First-principles data

DFT-PBEsol gives Ir self-diffusion along the Σ7 (321)[-111] symmetric tilt grain boundary in fcc Ir (remark: the same calculation in r2SCAN missed its lab check) an Ir vacancy formation energy of 1.55 eV and an E^f_SIA (Ir) of 2.52 eV.

DFT-PBEsol predicts that Ir self-diffusion along the coincidence interface of Ir(111) with TiN(001) (matched at 16:11 surface cells, rotated by 4.3°, TiN strained by 3.6% and 0.3%) (remark: the same calculation in r2SCAN missed its lab check; an idealized interface) has an Ir vacancy formation energy of 1.40 eV and an E^f_SIA (Ir) of 3.68 eV.